With DFT-PBEsol, we obtain for CuRhTi6 [I4/mmm] a formation energy of -0.3 eV atom⁻¹.

Calculations on Pd3MgSr3 [Cmcm] with r2SCAN+SOC (remark: doubtful: it includes the strain energy of another functional's geometry) yield a formation energy of -0.6 eV atom⁻¹.

Calculations on ZnCrTi2 [P4/mmm] with DFT-PBEsol yield a formation energy of -0.1 eV atom⁻¹.

With rev-vdW-DF2, we obtain for W2MoTaSe8 [Pmm2] a formation energy of -0.6 eV atom⁻¹.

With MACE-MPA-0 (machine-learned potential), we obtain for In2CdAlAg4La2 [P4mm] a formation energy of -0.3 eV atom⁻¹.

Calculations on Ge6SnSe8 [R-3] with SOGGA (remark: doubtful: it includes the strain energy of another functional's geometry) yield a formation energy of -0.2 eV atom⁻¹.

Calculations on AgZnPS3O [P1] with DFT (LDA) (remark: doubtful: it includes the strain energy of another functional's geometry) yield a formation energy of -0.8 eV atom⁻¹.

With vdW-DF-cx, we obtain for CuBe3Se2Te2 [C2] (remark: doubtful: it includes the strain energy of another functional's geometry) a formation energy of -0.4 eV atom⁻¹.